{"compound": "MgMnSe2", "space_group": "Pna21", "method": "r2SCAN+rVV10", "average volume per atom [Å3/atom]": 25.4}
{"compound": "LaPd2Au4", "space_group": "I4/mmm", "method": "r2SCAN", "avg. Bader vol. (La) [Å³]": 19.9, "avg. Bader vol. (Pd) [Å³]": 16.7, "avg. Bader vol. (Au) [Å³]": 20.2}
{"compound": "La2TiPt4Si3", "space_group": "P-4m2", "method": "r2SCAN", "heat of formation [eV atom⁻¹]": -1.16}
{"compound": "CoAu2InO6", "space_group": "C2/c", "method": "r2SCAN+U", "computed electronic band gap [eV]": 1.28}
{"compound": "Pd5PtAs", "space_group": "P4/mmm", "method": "r2SCAN", "electronic density of states at the Fermi level N(E_F) [per eV per atom]": 0.55}
{"compound": "VMnB4", "space_group": "I-4m2", "method": "r2SCAN", "plasma frequency ω_p [eV]": 2.73, "rms band velocity at the Fermi level [×10⁵ m/s]": 2.36, "product of resistivity and mean free path [×10⁻¹⁶ Ω m²]": 16.7, "ω_p,min [eV]": 2.01, "ħω_p (max) [eV]": 3.03, "best-axis ρλ [×10⁻¹⁶ Ω m²]": 13.9}
{"compound": "BiZn2IrO8", "space_group": "Cmmm", "method": "r2SCAN", "interband contribution to ε_2 at 3 eV": 7.3, "interband contribution to ε_2 at 5 eV": 3.1}
{"compound": "Y2Ir2Ga", "space_group": "Immm", "method": "r2SCAN", "interband contribution to ε_2 at 0.5 eV": 64, "interband contribution to ε_2 at 0.75 eV": 41, "interband contribution to ε_2 at 1 eV": 25, "interband contribution to ε_2 at 1.25 eV": 22, "interband contribution to ε_2 at 1.5 eV": 19, "interband contribution to ε_2 at 2 eV": 10}
{"compound": "KCeGeS4", "space_group": "P21", "method": "r2SCAN+rVV10", "magnetic moment on the cerium atom [μ_B]": 1.00}
{"compound": "Ca2YAgS4", "space_group": "P2/m", "method": "r2SCAN", "avg. Bader vol. (Ag) [Å³]": 19.3, "avg. Bader vol. (Ca) [Å³]": 13.1, "avg. Bader vol. (Y) [Å³]": 14.5, "avg. Bader vol. (S) [Å³]": 29.5}
{"compound": "6H-perovskite NaBa3Ir2O9", "method": "r2SCAN", "m_e* [m_e]": 10.00}
{"compound": "Sr2MnHfSe5", "space_group": "Cmc21", "method": "r2SCAN+rVV10", "m_e* along a [m_e]": 0.20, "effective electron mass in the c direction [m_e]": 1.1, "electron effective mass m_e* along the b direction [m_e]": 5.1}
{"compound": "Ag2ScInS4", "space_group": "I-4", "method": "r2SCAN", "average volume per atom [Å3/atom]": 24.4}
{"compound": "RuPdPt4", "space_group": "P4/mmm", "method": "r2SCAN", "computed electronic band gap [eV]": 0.00}
{"compound": "SrThP2", "space_group": "R-3m", "method": "r2SCAN+SOC", "VB spin splitting [meV]": 0.00, "spin-splitting parameter α of the valence band [eV Å]": 0.00, "spin-splitting energy ΔE (CB) [meV]": 0.00, "spin-splitting strength α in the conduction band [eV Å]": 0.00}
{"compound": "YScAl", "space_group": "Cmcm", "method": "r2SCAN", "Y 4d orbital occupancy per atom": 2.2, "Y 4d-band center vs. E_F (occupied states) [eV]": -1.56, "Sc 3d orbital occupancy per atom": 1.8, "Sc 3d-band center vs. E_F (occupied states) [eV]": -0.93, "Al 3p orbital occupancy per atom": 2.4, "Al 3p-band center vs. E_F (occupied states) [eV]": -1.86}
{"compound": "TaWB2", "space_group": "Amm2", "method": "r2SCAN", "unscreened free-carrier plasma energy ħω_p [eV]": 6.38, "smallest principal value of unscreened ħω_p [eV]": 5.57, "plasmonic quality factor −ε_1/ε_2 at 633 nm": 0.20, "solar-weighted absorptance of an optically thick sample [%]": 38, "light transmittance τ_v of a 10 nm layer [%]": 27, "hyperbolic window width [eV]": 0.00}
{"compound": "Sr3CoNbO7", "space_group": "I41cd", "method": "r2SCAN+U", "Co 3d orbital occupancy per atom": 6.8, "mean energy of the filled cobalt 3d states measured from the valence band edge [eV]": -4.79, "Nb 4d orbital occupancy per atom": 2.5, "mean energy of the filled niobium 4d states measured from the valence band edge [eV]": -5.15, "O 2p orbital occupancy per atom": 5.1, "mean energy of the filled oxygen 2p states measured from the valence band edge [eV]": -3.02}
{"compound": "Fr4Sb2S5", "space_group": "Cm", "method": "r2SCAN+rVV10", "heat of formation [eV atom⁻¹]": -1.01}
{"compound": "CuIn4", "space_group": "P4/mmm", "method": "r2SCAN", "shear modulus of elasticity [GPa]": 18.1, "Young modulus [GPa]": 48.7, "Poisson's ratio ν": 0.35, "volumetric mass density [g/cm³]": 7.28, "hydrostatic bulk modulus [GPa]": 53.8, "universal anisotropy": 3.2}
{"compound": "Hf2ZnGe2", "space_group": "C2/m", "method": "r2SCAN", "heat of formation [eV atom⁻¹]": -0.51}
{"compound": "Hf3PtN", "space_group": "Cmcm", "method": "r2SCAN", "plasma frequency ω_p [eV]": 3.41, "rms band velocity at the Fermi level [×10⁵ m/s]": 4.14, "product of resistivity and mean free path [×10⁻¹⁶ Ω m²]": 18.2, "ω_p,min [eV]": 2.95, "ħω_p (max) [eV]": 3.92, "best-axis ρλ [×10⁻¹⁶ Ω m²]": 14.5}
{"compound": "Y6AuSe2S3", "space_group": "C2/m", "method": "r2SCAN", "absorption cross section per particle volume (C_abs/V) for a small sphere immersed in water, 400 to 700 nm [μm²/μm³]": 38, "absorption cross section per particle volume (C_abs/V) for a small sphere immersed in water, 700 to 1350 nm [μm²/μm³]": 6.6}
{"compound": "K2UBr6", "space_group": "P-31m", "method": "r2SCAN+rVV10", "avg. Bader vol. (K) [Å³]": 22.1, "avg. Bader vol. (U) [Å³]": 20.1, "avg. Bader vol. (Br) [Å³]": 43.1}